First-principles data

Formula & Space group & Case & Functional & Remark & Result \\
\hline
YRhCuSi$_2$ (yttrium rhodium copper silicide) & I$\bar{4}$m2 & - & r2SCAN meta-GGA & - & energy of formation -0.86 eV per atom \\
Ag2Pb2BrCl5 & Cm & - & r2SCAN meta-GGA & doubtful & hole mass (harmonic mean over directions) 1.163 m_e \\
MgK2ZnF6 & Fm-3m & - & GAM & - & static permittivity 8.1 \\
MgLa$_2$SnO$_6$ (magnesium lanthanum tin oxide) & R$\bar{3}$ & +2.4% [0001] uniaxial strain & HISS & - & calculated band gap 7.18 eV \\
Al$_2$BAs$_3$ & I$\bar{4}$m2 & - & HSE06 hybrid DFT & - & calculated band gap 1.53 eV \\
zinc-blende beryllium sulphide & - & - & DFT (PBEsol) & - & highest zone-centre vibration of the computed cell 662.1 cm⁻¹ \\
Cu3AlS4 & I-42m & +1.5% uniaxial strain along [001] & r2SCAN meta-GGA & - & density of states within about 0.2 eV of the Fermi level 0.690 states/eV per atom; energy relative to the unstrained cell 0.598 meV/atom; uniaxial stress, positive in tension 0.807 GPa \\
Y$_3$Ru$_2$In intermetallic & P4/mmm & under biaxial strain of +2% in the (110) plane & SevenNet-l3i5 (machine-learned potential) & - & volume 22.9 Å³ per atom \\
Ga$_3$Pt$_2$ intermetallic & P$\bar{3}$m1 & - & HSE06 hybrid DFT & - & lowest optical phonon at the zone centre (negative if imaginary) 84.21 cm⁻¹ \\
Ga$_5$N$_2$PAs$_2$ & Cm & - & r2SCAN meta-GGA & - & energy of formation -0.31 eV per atom \\
LaMg$_6$Al$_2$ intermetallic & P4/mmm & - & HSE06 hybrid DFT & - & density of states within about 0.2 eV of the Fermi level 0.296 states/eV per atom \\
CuZn$_3$Te$_4$ (copper zinc telluride) & P$\bar{4}$3m & under biaxial strain of +2% in the (110) plane & HSE06 hybrid DFT & - & calculated band gap 0.00 eV \\